| Formula | Space group | System | Functional | Result | lab value |
|---|---|---|---|---|---|
| CoAg | R-3m | uniaxial [0001] strain of +0.75% | PBEsol | a 2.666 Å; lattice parameter c 13.42 Å; ρ 10.06 g cm⁻³; mean NN distance 2.666 Å; shortest Ag–neighbor distance in the first coordination shell 2.666 Å; distance from silver to the furthest atom in its first coordination sphere 2.715 Å | - |
| Li3Bi | P63/mmc | -0.8% uniaxial strain along [0001] | PBE | a 4.790 Å; lattice parameter c 8.442 Å; ρ 4.550 g cm⁻³; mean NN distance 2.753 Å; shortest Li–neighbor distance in the first coordination shell 2.741 Å; distance from lithium to the furthest atom in its first coordination sphere 3.137 Å | unstrained Li3Bi (Fm-3m): density 5.06 g/cm³ |
| LaMn2Li3 | P6/mmm | uniaxial [1-100] strain of -2.4% | PBEsol | a 5.091 Å; lattice parameter c 4.887 Å; ρ 4.014 g cm⁻³; mean NN distance 2.706 Å; shortest La–neighbor distance in the first coordination shell 2.948 Å; distance from lanthanum to the furthest atom in its first coordination sphere 2.973 Å | - |
| MgCd2Zn3O6 | P3m1 | - | LDA | a 3.271 Å; lattice parameter c 16.25 Å; ρ 5.966 g cm⁻³; mean NN distance 1.964 Å; distance from oxygen to the furthest atom in its first coordination sphere 2.165 Å | - |